r2SCAN with HSE06 band edges run on CoSn₂ in contact with AlSb (110) (remark: this method failed its lab check) finished: φ_Bn = 1.02 eV, φ_Bp = 0.55 eV
r2SCAN+rVV10 with HSE06 band edges run on Fm-3m TaC(100) on Pnma YScO3(001) (remark: this method failed a lab check: a barrier's change between two metals on one substrate) finished: φ_Bn = 2.57 eV, φ_Bp = 3.73 eV